DFT results

Q: What does PBEsol give for LaRh2Si2 [I4/mmm]?
A: The density of electronic states g(E) within roughly 0.2 eV on either side of the Fermi level is 0.536 states/eV per atom.